Calculated properties

Cu$_3$Si (P6$_3$/mmc, #194) by r²SCAN → crystal density 7.80 g/cm^3, energy relative to competing phases 24 meV atom⁻¹, atomization energy per atom 4.14 eV/atom, total DOS at the Fermi energy 0.25 per eV per atom
rhombohedral LaAlO$_3$(10$\bar{1}$4) on top of GeSe(001) by r2SCAN+rVV10 with HSE06 band edges → hole barrier from the film into the substrate -2.67 eV, electron barrier from the substrate into the film 1.25 eV
Pm-3m YbIn(100) on F-43m BeTe(100) by r2SCAN+rVV10 with HSE06 band edges (remark: this method failed a lab check: a barrier's change between two metals on one substrate) → E$_c$ − E$_F$ at the interface 0.755 eV, E$_F$ − E$_v$ at the interface 1.63 eV
B$_6$O(01$\bar{1}$2) on Cr$_2$O$_3$(01$\bar{1}$2) by r2SCAN+rVV10 → W$_{sep}$ 3.05 J/m2, closest atomic contact across the interface 1.45 Å, interface dipole 1.62 eV